When CuAu-type In₀.₅Ga₀.₅P (uniaxially strained by -0.5% along [001]) is calculated with GFN1-xTB (tight binding), the energy relative to the unstrained cell is 0.115 meV/atom and the uniaxial stress, positive in tension is -0.310 GPa.
When AgIn₂PSe₂ (space group I-4m2) (under biaxial strain of -1% in the (001) plane) is calculated with HSE06, the calculated band gap is 0.88 eV.
When CaClO₂Sb (space group P2₁/m) (under biaxial strain of -2% in the (001) plane) is calculated with HSE06, the calculated band gap is 4.36 eV.
When AuGaZr (space group F-43m) is calculated with HSEsol, the calculated smallest direct gap is 0.996 eV.